Computed values

crystal & symmetry & case & theory & remark & result \\
\hline
TaTiC2 & No. 166 & - & LDA (VWN) & - & computed band gap 0.0 eV \\
Ni3PtSi4 & No. 4 & - & GGA-PBE & - & lattice constant a 5.327 Å; lattice constant b 5.766 Å; lattice constant c 6.802 Å; density 7.686 g/cm³; mean distance to the nearest neighbour 2.322 Å; β of the conventional cell 90.22 ° \\
SrSiN2 & P4/nmm & - & GGA-PBE & doubtful & density of states within about 0.2 eV of the Fermi level 0.081 states/eV per atom \\
brucite (MgH2O2) & - & - & DFT-LDA & - & lowest optical phonon at the zone centre (negative if imaginary) 295.4 cm⁻¹ \\
scandium oxysulfide & No. 139 & - & GGA-PBEsol & - & hole mass (harmonic mean over directions) 0.607 m_e \\
GaInO3 & No. 8 & +1.6% uniaxial deformation along [001] & GGA-PBEsol & - & lattice constant a 12.07 Å; lattice constant b 3.172 Å; lattice constant c 6.526 Å; density 6.447 g/cm³; mean distance to the nearest neighbour 1.958 Å; shortest distance from O to its first shell of neighbours 1.868 Å \\
AlInSc2N4 & No. 12 & +3% [100]/[010] shear strain & PET-OMat-S+D3(BJ) (machine-learned potential) & - & energy relative to the unstrained cell 2.889 meV/atom; shear stress 2.869 GPa \\
Ba2TiTaO6 & P4/mmm & - & RPBE & - & density of states within about 0.2 eV of the Fermi level 0.247 states/eV per atom; spin polarisation near the Fermi level 14.12 %; largest spin moment on one atom 0.308 μB \\
Cd2Gd5Sb6 & No. 55 & - & PBE+U & - & energy of formation -0.8 eV/atom \\
Ir2NbWO8 & No. 47 & - & MACE-MPA-0 (machine-learned potential) & - & shear modulus (Hill average) 74.29 GPa; Young's modulus (Hill average) 200.6 GPa \\
In2SeS & No. 11 & - & PBE+D3(BJ) & - & lattice constant a 4.408 Å; lattice constant b 4.055 Å; lattice constant c 11.00 Å; density 5.756 g/cm³; mean distance to the nearest neighbour 2.621 Å \\
Al4GaAs5 & No. 160 & biaxially strained by +0.5% in the (11-20) plane & GGA-PBEsol & - & volume 23 Å³/atom \\